Simulation summary

According to r2SCAN+rVV10, wurtzite GaN:Ca (6.25% of cation sites) with compensating N vacancies (2.08% of N sites) (stress-free, one quasi-random Ga45Ca3N47 cell, single domain) (remark: not checked against measurements) has a piezoelectric constant e33 of 1.08 C/m², a piezoelectric constant e31 of -0.41 C/m², a piezoelectric constant e15 of -0.31 C/m² and a piezoelectric constant e31,f of a clamped film of -0.72 C/m².

At the r2SCAN+rVV10 level, wurtzite AlN with Sc on 25% of the cation sites, with the dopants confined to every second basal plane (stress-free, Al36Sc12N48 cell, single domain) shows a piezoelectric constant e33 of 1.87 C/m², a piezoelectric constant e31 of -0.62 C/m², a piezoelectric constant e15 of -0.31 C/m² and a piezoelectric constant e31,f of a clamped film of -1.49 C/m².